Calculated properties

crystal  case  functional  remark  result
amorphous Ga-Zn mixed oxide with a molar Ga-to-Zn ratio of 1:2  O atom (bonded to 2 Ga and 1 Zn; 3.22 Å from the defect) at an O vacancy (charge 0; the missing O was bonded to 1 Ga and 2 Zn; nearest metals Zn at 1.3 Å, Ga at 1.6 Å, Zn at 2.2 Å, Zn at 3.4 Å and Ga at 3.4 Å)  HSE06 on r²SCAN geometries  such values missed their lab check; a learned potential made the glass  ¹⁷O NMR quadrupolar coupling parameter C_Q 5.01 MHz
amorphous Ga-Zn mixed oxide with a molar Ga-to-Zn ratio of 5:1  O atom (bonded to 3 Ga at 1.81 to 2.00 Å), defect-free quenched configuration #8  LAK on r²SCAN geometries  such values missed their lab check; a learned potential made the glass  ¹⁷O NMR quadrupolar coupling parameter C_Q 4.67 MHz
amorphous InGaZnO_x (In/Ga/Zn molar ratio 5/1/6)  O atom (bonded to 1 In, 1 Ga and 2 Zn; 3.03 Å from the defect) at an O vacancy holding two H (charge 0; as two H on metals; the missing O was bonded to 4 Zn; nearest metals Zn at 1.9 Å, Zn at 1.9 Å, Zn at 1.9 Å, Zn at 2.2 Å and Ga at 3.5 Å)  LAK on r²SCAN geometries  such values missed their lab check; a learned potential made the glass  ¹⁷O NMR quadrupolar coupling parameter C_Q 1.98 MHz
amorphous In-Zn mixed oxide with a molar In-to-Zn ratio of 2:1  O atom (bonded to 2 In and 2 Zn; 2.90 Å from the defect) at an O vacancy (charge 0; the missing O was bonded to 2 In and 1 Zn; nearest metals In at 1.5 Å, In at 1.9 Å, Zn at 2.1 Å, Zn at 3.6 Å and In at 3.6 Å)  HSE06 on r²SCAN geometries  such values missed their lab check; a learned potential made the glass; includes a lasting rearrangement of the glass  ¹⁷O NMR quadrupolar coupling parameter C_Q 1.59 MHz
amorphous InGaZnO_x (In/Ga/Zn molar ratio 1/3/6)  O atom (bonded to 1 In and 2 Ga; 3.93 Å from the defect) at interstitial H (charge +1; as a hydroxyl; nearest metals Zn at 2.2 Å, Zn at 2.4 Å, Ga at 2.4 Å, In at 2.7 Å and Zn at 2.8 Å)  HSE06 on r²SCAN geometries  such values missed their lab check; a learned potential made the glass  ¹⁷O NMR quadrupolar coupling parameter C_Q 5.40 MHz
amorphous InGaZnO_x (In/Ga/Zn molar ratio 1/3/2)  O atom (bonded to 1 In, 1 Ga and 1 Zn at 1.87 to 2.03 Å), defect-free quenched configuration #6  LAK on r²SCAN geometries  such values missed their lab check; a learned potential made the glass  ¹⁷O NMR quadrupolar coupling parameter C_Q 5.30 MHz
amorphous InGaZnO_x (In/Ga/Zn molar ratio 1/2/1)  O atom (of a hydroxyl; neighbours Zn at 1.98 Å (which has 4 O), Zn at 2.07 Å (4 O); H at 0.974 Å; 0.97 Å from the defect) at interstitial H (charge -1; as a hydroxyl; nearest metals Zn at 2.5 Å, Zn at 2.5 Å, Ga at 2.6 Å, Ga at 2.6 Å and Ga at 2.9 Å)  DFT-r2SCAN  such values missed their lab check; a learned potential made the glass; metals trap two of the electrons, and in HSE06 such forms are almost never as stable as charge +1; includes a lasting rearrangement of the glass  ¹⁷O NMR quadrupolar coupling parameter C_Q -4.10 MHz; EFG tensor asymmetry 0.58
amorphous Ga-Zn oxide (Ga:Zn = 1:1)  O atom (bonded to 1 Ga and 2 Zn; 3.17 Å from the defect) at an O vacancy (charge +2; the missing O was bonded to 4 Zn; nearest metals Zn at 1.8 Å, Zn at 2.1 Å, Zn at 2.4 Å, Zn at 2.5 Å and Ga at 3.0 Å)  LAK on r²SCAN geometries  such values missed their lab check; a learned potential made the glass  ¹⁷O NMR quadrupolar coupling parameter C_Q 4.37 MHz
amorphous In-Zn oxide (In:Zn = 1:1)  O atom (bonded to 1 In and 2 Zn; 3.12 Å from the defect) at an O vacancy holding one H (charge -1; as H on metal; the missing O was bonded to 1 In and 2 Zn; nearest metals Zn at 1.8 Å, In at 2.4 Å, Zn at 2.4 Å, In at 3.4 Å and Zn at 3.7 Å)  LAK on r²SCAN geometries  such values missed their lab check; a learned potential made the glass; it may ionize in a larger cell; metals trap two of the electrons, and in HSE06 such forms are almost never as stable as charge +1  ¹⁷O NMR quadrupolar coupling parameter C_Q -3.11 MHz
amorphous In-Ga mixed oxide with a molar In-to-Ga ratio of 1:2  O atom (bonded to 3 In and 1 Ga at 1.98 to 2.25 Å), defect-free quenched configuration #3  LAK on r²SCAN geometries  such values missed their lab check; a learned potential made the glass  ¹⁷O NMR quadrupolar coupling parameter C_Q -2.28 MHz
amorphous InGaZnO_x (In/Ga/Zn molar ratio 1/4/1)  O atom (bonded to 1 In and 2 Ga; to 2 In and 2 Ga without the defect; 2.36 Å from the defect) at interstitial H (charge -1; as a hydroxyl; nearest metals Ga at 2.5 Å, Zn at 2.7 Å, In at 2.7 Å, Ga at 3.0 Å and In at 3.0 Å)  HSE06 on r²SCAN geometries  such values missed their lab check; a learned potential made the glass; it may ionize in a larger cell; metals trap two of the electrons, and in HSE06 such forms are almost never as stable as charge +1; includes a lasting rearrangement of the glass  ¹⁷O NMR quadrupolar coupling parameter C_Q 5.18 MHz
amorphous In-Ga-Zn oxide (In:Ga:Zn = 3:2:1)  O atom (bonded to 2 Ga and 1 Zn; 2.70 Å from the defect) at interstitial H (charge -1; as H on metal; nearest metals Ga at 1.7 Å, Ga at 1.9 Å, Ga at 2.8 Å, Ga at 2.9 Å and In at 3.3 Å)  HSE06 on r²SCAN geometries  such values missed their lab check; a learned potential made the glass; usually not the lowest form at this charge  ¹⁷O NMR quadrupolar coupling parameter C_Q 5.79 MHz
amorphous InGaZnO_x (In/Ga/Zn molar ratio 4/1/1)  O atom (bonded to 1 In and 2 Zn at 1.91 to 2.12 Å), defect-free quenched configuration #6  r²SCAN with semicore states  such values missed their lab check; a learned potential made the glass  ¹⁷O NMR quadrupolar coupling parameter C_Q 5.20 MHz
amorphous In-Ga-Zn oxide (In:Ga:Zn = 2:1:3)  O atom (bonded to 1 In, 1 Ga and 1 Zn; 3.04 Å from the defect) at an O vacancy holding one H (charge -1; as H on metal; the missing O was bonded to 2 In and 2 Zn; nearest metals Zn at 1.5 Å, In at 1.7 Å, Zn at 2.1 Å, In at 2.5 Å and In at 3.5 Å)  DFT-r2SCAN  such values missed their lab check; a learned potential made the glass; it may ionize in a larger cell; metals trap two of the electrons, and in HSE06 such forms are almost never as stable as charge +1; the sign means little, as η is near 1  ¹⁷O NMR quadrupolar coupling parameter C_Q 4.71 MHz; EFG tensor asymmetry 0.92
amorphous In-Zn mixed oxide with a molar In-to-Zn ratio of 5:1  O atom (neighbours Zn at 2.00 Å (which has 5 O), In at 2.09 Å (6 O), In at 2.12 Å (6 O); 2.66 Å from the defect) at an O vacancy (charge +2; the missing O was bonded to 4 In; nearest metals In at 2.0 Å, In at 2.5 Å, In at 2.9 Å, In at 3.0 Å and Zn at 3.2 Å)  DFT-r2SCAN  such values missed their lab check; a learned potential made the glass; includes a lasting rearrangement of the glass  ¹⁷O NMR quadrupolar coupling parameter C_Q -2.24 MHz; EFG tensor asymmetry 0.79
amorphous InGaZnO_x (In/Ga/Zn molar ratio 1/1/4)  O atom (bonded to 1 In and 3 Zn; 3.77 Å from the defect) at an O vacancy (charge +2; the missing O was bonded to 2 In and 2 Zn; nearest metals Zn at 2.2 Å, Zn at 2.2 Å, Ga at 2.7 Å, In at 2.8 Å and In at 2.9 Å)  DFT-r2SCAN  such values missed their lab check; a learned potential made the glass  ¹⁷O NMR quadrupolar coupling parameter C_Q 2.81 MHz; EFG tensor asymmetry 0.24
amorphous In-Ga mixed oxide with a molar In-to-Ga ratio of 1:5  O atom (bonded to 1 In and 2 Ga; 2.66 Å from the defect) at an O vacancy with one H 4.1 Å away (charge +1; as H on metal; the missing O was bonded to 3 Ga; the metals nearest to the vacant site are Ga at 2.2 Å, Ga at 2.6 Å, Ga at 2.9 Å, Ga at 3.1 Å and Ga at 3.1 Å)  LAK on r²SCAN geometries  such values missed their lab check; a learned potential made the glass  ¹⁷O NMR quadrupolar coupling parameter C_Q -3.79 MHz
amorphous In-Ga oxide (In:Ga = 2:1)  O atom (bonded to 2 In and 1 Ga at 1.92 to 2.14 Å), defect-free, quenched sample 3  r²SCAN with semicore states  such values missed their lab check; a learned potential made the glass  ¹⁷O NMR quadrupolar coupling parameter C_Q 3.54 MHz
amorphous Ga-Zn oxide (Ga:Zn = 1:5)  O atom (neighbours Ga at 1.84 Å (which has 4 O), Zn at 1.90 Å (4 O), Zn at 1.96 Å (4 O); 3.99 Å from the defect) at an O vacancy holding two H (charge 0; as two H on metals; the missing O was bonded to 4 Zn; nearest metals Zn at 1.6 Å, Zn at 2.1 Å, Zn at 2.1 Å, Zn at 2.7 Å and Zn at 3.5 Å)  DFT-r2SCAN  such values missed their lab check; a learned potential made the glass; includes a lasting rearrangement of the glass  ¹⁷O NMR quadrupolar coupling parameter C_Q 4.38 MHz; EFG tensor asymmetry 0.49
a-InGaZnO4 obtained at a quenching rate of 3 K ps⁻¹  O atom (bonded to 1 In, 1 Ga and 2 Zn at 1.80 to 2.16 Å), defect-free quenched configuration #6  LAK on r²SCAN geometries  such values missed their lab check; a learned potential made the glass  ¹⁷O NMR quadrupolar coupling parameter C_Q -2.19 MHz
amorphous In-Ga-Zn oxide (In:Ga:Zn = 4:2:3)  O atom (neighbours Ga at 1.97 Å (which has 6 O), In at 2.09 Å (4 O), In at 2.09 Å (5 O); 3.55 Å from the defect) at an O vacancy holding one H (charge -1; as H on metal; the missing O was bonded to 1 In, 1 Ga and 2 Zn; nearest metals Ga at 1.7 Å, Zn at 1.9 Å, Zn at 1.9 Å, In at 2.6 Å and Ga at 3.2 Å)  DFT-r2SCAN  such values missed their lab check; a learned potential made the glass; metals trap two of the electrons, and in HSE06 such forms are almost never as stable as charge +1  ¹⁷O NMR quadrupolar coupling parameter C_Q 5.59 MHz; EFG tensor asymmetry 0.47
amorphous InGaZnO_x (In/Ga/Zn molar ratio 10/1/1)  O atom (bonded to 4 In at 2.11 to 2.24 Å), defect-free quenched configuration #7  r²SCAN with semicore states  such values missed their lab check; a learned potential made the glass  ¹⁷O NMR quadrupolar coupling parameter C_Q -2.39 MHz
amorphous In-Ga mixed oxide with a molar In-to-Ga ratio of 1:1  O atom (bonded to 3 In and 1 Ga at 1.88 to 2.32 Å), defect-free quenched configuration #7  LAK on r²SCAN geometries  such values missed their lab check; a learned potential made the glass  ¹⁷O NMR quadrupolar coupling parameter C_Q -2.76 MHz
amorphous InGaZnO_x (In/Ga/Zn molar ratio 2/3/1)  O atom (bonded to 1 In and 2 Ga; 3.59 Å from the defect) at interstitial H (charge +1; as a hydroxyl; nearest metals Ga at 2.5 Å, In at 2.6 Å, In at 2.8 Å, In at 2.8 Å and In at 3.1 Å)  DFT-r2SCAN  such values missed their lab check; a learned potential made the glass  ¹⁷O NMR quadrupolar coupling parameter C_Q 3.73 MHz; EFG tensor asymmetry 0.84
amorphous In-Ga oxide (In:Ga = 3:1)  O atom (bonded to 3 In and 1 Ga at 2.02 to 2.22 Å), defect-free, quenched sample 7  LAK on r²SCAN geometries  such values missed their lab check; a learned potential made the glass  ¹⁷O NMR quadrupolar coupling parameter C_Q 3.08 MHz
amorphous In-Zn mixed oxide with a molar In-to-Zn ratio of 1:3  O atom (bonded to 3 In at 2.08 to 2.13 Å), defect-free quenched configuration #5  LAK on r²SCAN geometries  such values missed their lab check; a learned potential made the glass  ¹⁷O NMR quadrupolar coupling parameter C_Q 3.95 MHz
amorphous In-Ga-Zn oxide (In:Ga:Zn = 3:1:2)  O atom (bonded to 2 In and 1 Ga; to 3 In and 1 Ga without the defect; 2.38 Å from the defect) at an O vacancy (charge +2; the missing O was bonded to 2 In, 1 Ga and 1 Zn; nearest metals In at 2.0 Å, Ga at 2.1 Å, In at 2.6 Å, Zn at 2.8 Å and Zn at 3.2 Å)  HSE06 on r²SCAN geometries  such values missed their lab check; a learned potential made the glass; includes a lasting rearrangement of the glass  ¹⁷O NMR quadrupolar coupling parameter C_Q 2.53 MHz
amorphous InGaZnO_x (In/Ga/Zn molar ratio 2/1/2)  O atom (bonded to 2 In and 1 Ga; 3.39 Å from the defect) at an O vacancy holding two H (charge +2; as one H on metal and a hydroxyl; the missing O was bonded to 1 In, 1 Ga and 1 Zn; nearest metals Ga at 1.7 Å, In at 2.3 Å, Zn at 2.4 Å, In at 3.3 Å and Zn at 3.4 Å)  DFT-r2SCAN  such values missed their lab check; a learned potential made the glass  ¹⁷O NMR quadrupolar coupling parameter C_Q 4.67 MHz; EFG tensor asymmetry 0.79
amorphous In-Zn mixed oxide with a molar In-to-Zn ratio of 1:2  O atom (bonded to 1 In and 3 Zn; 3.30 Å from the defect) at an O vacancy with one H 2.9 Å away (charge -1; as H on metal; the missing O was bonded to 1 In and 3 Zn; the metals nearest to the vacant site are Zn at 1.5 Å, Zn at 1.6 Å, Zn at 1.9 Å, In at 2.7 Å and In at 2.9 Å)  HSE06 on r²SCAN geometries  such values missed their lab check; a learned potential made the glass; metals trap two of the electrons, and in HSE06 such forms are almost never as stable as charge +1  ¹⁷O NMR quadrupolar coupling parameter C_Q -2.05 MHz
amorphous Ga2O3  O atom (bonded to 4 Ga at 1.92 to 2.07 Å), defect-free, quenched sample 6  LAK on r²SCAN geometries  such values missed their lab check; a learned potential made the glass  ¹⁷O NMR quadrupolar coupling parameter C_Q 2.45 MHz
amorphous InGaZnO_x (In/Ga/Zn molar ratio 1/1/2)  O atom (neighbours Ga at 1.83 Å (which has 4 O), Zn at 1.92 Å (4 O), Zn at 1.92 Å (4 O); 3.45 Å from the defect) at an O vacancy (charge +2; the missing O was bonded to 4 Zn; nearest metals Zn at 2.2 Å, Zn at 2.5 Å, Zn at 2.6 Å, Ga at 3.3 Å and Ga at 3.6 Å)  DFT-r2SCAN  such values missed their lab check; a learned potential made the glass  ¹⁷O NMR quadrupolar coupling parameter C_Q 4.34 MHz; EFG tensor asymmetry 0.38